Relaxed structures from a DFT study of the aqueous cleavage of the Si-N bond of Si(NHSiH3)2(NH2)-NHSiH3 (a cluster model of silicon nitride) by HF with H3PO4; 3 further explicit waters, its parts already together

They can include metastable forms and fragments. Learned potentials proposed many of the starting structures.

The reactants' complex (1 F, 24 H, 4 N, 7 O, 1 P and 4 Si atoms, singlet), relaxed in B3LYP-D4 in a continuum of water:
41
pbc="F F F"
N -1.425 -0.017 0.536
Si 0.064 -0.927 1.099
N 1.277 -0.389 0.04
Si 2.985 -0.469 0.309
N -0.207 -2.593 0.9
Si 0.434 -3.574 -0.383
N 0.268 -0.521 2.735
Si 0.457 -1.526 4.13
F -2.396 -0.75 -1.973
O -0.646 2.621 0.003
P -0.146 2.798 -1.404
O -1.324 3.243 -2.37
O 0.803 4.088 -1.393
O 0.607 1.628 -2
O -0.402 -0.383 -3.166
O 0.812 2.447 2.319
O -3.426 1.692 -2.271
H -1.793 -0.356 -0.379
H -2.194 -0.095 1.211
H 0.999 0.265 -0.707
H 3.241 -1.509 1.333
H 3.541 0.823 0.794
H 3.692 -0.822 -0.947
H -0.835 -3.069 1.55
H -0.115 -4.94 -0.205
H 0.046 -3.063 -1.722
H 1.916 -3.635 -0.341
H 0.446 0.484 2.871
H -0.485 -2.67 4.055
H 0.163 -0.714 5.336
H 1.83 -2.081 4.27
H -1.224 1.005 0.407
H -2.136 2.636 -2.355
H 0.016 0.448 -2.719
H 1.295 4.229 -2.22
H 0.21 -1.124 -3.011
H -1.369 -0.6 -2.599
H 0.342 2.538 1.455
H 1.751 2.407 2.083
H -3.956 1.718 -3.082
H -3.117 0.756 -2.188

The products' complex (1 F, 24 H, 4 N, 7 O, 1 P and 4 Si atoms, singlet), relaxed in B3LYP-D4 in a continuum of water:
41
pbc="F F F"
N -2.013 -1.738 0.362
Si -1.916 0.19 0.038
N -0.709 0.363 1.297
Si -0.562 1.771 2.312
N -3.61 0.374 0.326
Si -4.542 1.819 0.144
N 1.733 0.836 -0.353
Si 1.604 2.195 -1.542
F -1.773 1.879 -0.317
O 1.707 -4.077 -1.873
P 1.218 -2.656 -1.304
O 0.103 -2.244 -2.372
O 2.361 -1.667 -1.365
O 0.6 -2.904 0.037
O 4.293 -1.621 0.554
O 3.813 0.879 1.552
O -1.365 -0.217 -1.512
H -2.633 -2.204 -0.308
H -1.085 -2.202 0.276
H -0.422 -0.492 1.773
H -1.874 2.36 2.677
H 0.133 1.344 3.553
H 0.254 2.828 1.664
H -4.149 -0.446 0.599
H -4.509 2.367 -1.237
H -4.134 2.909 1.066
H -5.951 1.461 0.458
H 2.481 0.987 0.369
H 2.939 2.32 -2.157
H 0.579 1.809 -2.529
H 1.225 3.401 -0.785
H -2.372 -1.961 1.295
H -0.458 -1.467 -2.077
H 3.454 0.821 2.451
H 3.582 -1.699 -0.134
H 4.134 -2.356 1.164
H 0.852 0.657 0.185
H 1.973 -0.085 -0.809
H 2.261 -4.02 -2.669
H -1.261 0.537 -2.11
H 4.037 -0.053 1.301

An intermediate (1 F, 24 H, 4 N, 7 O, 1 P and 4 Si atoms, singlet), relaxed in B3LYP-D4 in a continuum of water:
41
pbc="F F F"
N 0.776 -0.737 -1.147
Si 0.186 -0.922 0.705
N -1.222 -1.809 0.191
Si -2.217 -2.759 1.277
N 1.725 -1.513 1.181
Si 2.244 -1.876 2.797
N -0.064 0.917 0.739
Si -1.038 1.657 2.075
F -0.362 -0.986 2.342
O -1.182 1.348 -1.783
P -2.623 0.967 -2.032
O -2.544 -0.084 -3.256
O -3.631 2.03 -2.299
O -3.147 0.11 -0.782
O 0.86 2.36 -3.217
O 2.496 2.092 0.809
O 2.858 1.26 -1.751
H 0.065 -0.254 -1.716
H 1.64 -0.181 -1.262
H -1.186 -2.203 -0.751
H -1.433 -3.671 2.144
H -3.06 -1.889 2.128
H -3.101 -3.58 0.411
H 2.44 -1.64 0.467
H 2.192 -0.694 3.695
H 1.46 -2.966 3.428
H 3.658 -2.319 2.695
H 0.891 1.366 0.761
H -0.245 1.605 3.314
H -1.245 3.062 1.656
H -2.33 0.958 2.175
H 0.953 -1.647 -1.586
H -3.415 -0.361 -3.588
H 0.801 3.327 -3.18
H -2.488 -0.549 -0.439
H 0.057 2.032 -2.736
H -0.475 1.216 -0.18
H 2.762 1.821 -0.105
H 2.202 1.722 -2.337
H 3.69 1.229 -2.245
H 3.051 1.562 1.401

An intermediate (1 F, 24 H, 4 N, 7 O, 1 P and 4 Si atoms, singlet), relaxed in B3LYP-D4 in a continuum of water:
41
pbc="F F F"
N 1.522 -0.787 -0.434
Si 0.524 -1.316 1.204
N -0.617 -2.178 0.222
Si -2.069 -2.931 0.77
N 1.954 -2.049 1.855
Si 2.07 -2.942 3.328
N 0.188 0.396 1.528
Si -0.278 0.977 3.109
F -0.367 -1.762 2.632
O -2.67 2.066 -2.208
P -1.469 1.702 -1.414
O -0.503 0.667 -2.107
O -1.852 1.022 -0.062
O -0.616 2.995 -1.118
O 0.177 1.308 -4.503
O 1.728 2.546 -0.007
O -2.162 2.638 -4.849
H 0.923 -0.261 -1.088
H 2.334 -0.194 -0.233
H -0.494 -2.185 -0.788
H -1.837 -4.075 1.69
H -3.004 -1.998 1.453
H -2.764 -3.46 -0.436
H 2.813 -2.016 1.309
H 1.798 -2.13 4.543
H 1.171 -4.124 3.376
H 3.47 -3.438 3.423
H 0.831 1.056 1.076
H 0.588 0.487 4.21
H -0.162 2.458 3.062
H -1.686 0.631 3.412
H 1.877 -1.601 -0.945
H -0.18 0.922 -3.047
H -0.63 1.828 -4.759
H 0.287 2.842 -0.696
H 0.915 1.936 -4.541
H -1.068 0.752 0.564
H 2.4 2.289 -0.658
H -2.448 2.449 -3.921
H -2.8 2.174 -5.412
H 2.104 3.309 0.461
